{"formula": "B2 N3 Ni2 Pu3", "sg": "I4/mmm, no. 139", "xc": "DFT-r2SCAN", "magnetic moment per atom [μB/atom]": 1.5}
{"formula": "Li2 Te3 Th1", "sg": "R-3, no. 148", "xc": "r2SCAN+rVV10", "magnetic moment per atom [μB/atom]": 0.0}